Compound; Symmetry; Case; Theory; Remark; Result; measured
InGaSb2; P3m1; Te substituting for Sb (next to 3 Ga and 1 In), 12.5% Te; GGA-PBEsol; -; "unit cell dimension a 4.502 angstrom; c 7.335 angstrom; mean dopant–neighbour distance over the 4 closest atoms 2.841 angstrom; change in average atomic volume 1.734 %"; -
Fe2AsCl; #99; nanosheet, 2 layers thick; PBE+D3(BJ); -; total magnetic moment per atom 1.2 μB per atom; -
YOH; #129; -; GGA-PBE; -; calculated bandgap 2.1 eV; YOH (fcc): optical gap = 3.6 eV (film, direct allowed transitions, approximate value)
Y2Sc4InGaN8; Pm; -; revPBE; doubtful: it includes the strain energy of another functional's geometry; ΔHf -1.1 eV atom⁻¹; -
ordered Sr0.25Ca0.75F2; #221; point defect O_F, 12.5% O doping; r2SCAN meta-GGA; -; total spin magnetic moment of the cell 1 Bohr magnetons; -
Si5Ge3Sn2; R3m; -; PET-OMAD-S (machine-learned potential); -; ΔHf 0.1 eV atom⁻¹; -
Ti3MoN2; #44; (010) face, film thickness 8.3 Å; GGA-PBEsol; -; calculated bandgap 0.0 eV; -
anti-rutile dititanium nitride; -; (100) face, film thickness 19.8 Å; PBE+rVV10L; -; work function 3.4 eV; -
BaSeS3; #11; (100) face, film thickness 10.9 Å; GGA-PBEsol; -; surface formation energy 0.3 J/m2; -
spinel LiTi2S4; -; neutral point defect V_Ti, 28-site supercell; GGA-PBE; -; DOS near EF (about ±0.4 eV) 0.129 states/eV per atom; -
alpha-quartz germanium(IV) oxide; -; -; GLLB-SC; -; calculated minimum direct energy gap 6.285 eV; band gap = 6.6 eV (hexagonal, quartz type)
ordered Ga0.5Al0.5Sb; #160; (11-20) face, film thickness 4.4 Å; HSE06@PBE; -; calculated minimum direct energy gap 1.918 eV; -